We ran TASK on an O vacancy with added N near the interface of amorphous HfO2 on amorphous InGa3Zn2O8 (5.8 Å into the amorphous HfO2 from interface 1) (remark: one site in one model; shallow levels aren't counted; includes a wider rearrangement of the stack) and found that its preferred charge state for a Fermi level at the valence band top of amorphous InGa3Zn2O8 is 4 e and its stable charge state at the CBM of amorphous InGa3Zn2O8 is -1 e.

We ran HSE06 on O vacancy with 2 added H atoms near the amorphous Al2O3/amorphous InGa3Zn2O8 interface (distance from interface 1 into the amorphous Al2O3: 1.2 Å) (remark: one site in one model; shallow levels aren't counted; the passivant doesn't stay bonded at the defect; includes a wider rearrangement of the stack; its depth differs with its charge) and found that its preferred charge state for a Fermi level at the valence band top of amorphous InGa3Zn2O8 is 4 e and its stable charge state at the CBM of amorphous InGa3Zn2O8 is 2 e.